Q: What does WC give for Mo?
A: The DOS near EF (about ±0.2 eV) is 0.623 states/eV per atom and the Fermi-surface average of vF is 7.968 10⁵ m/s.

Task: estimate the PBE+D3(BJ) result for In2B2N3P (P3m1).
Answer: DOS near EF (about ±0.2 eV) 0.275 states/eV per atom

Task: estimate the PBE result for W3GeSi5 (Imm2) (+1.5% shear strain between [100] and [001]) (remark: doubtful).
Answer: DOS near EF (about ±0.2 eV) 0.114 states/eV per atom

Q: What does PBEsol give for LaTiAl4 (P6/mmm)?
A: The DOS near EF (about ±0.2 eV) is 0.607 states/eV per atom.